First-principles data

ZrNF (F-43m) by HSE → theoretical smallest direct gap 5.301 eV
Ag5PS4I2 (Amm2), -1% biaxial strain in the (001) plane by GGA-PBE → theoretical band gap 1.1 eV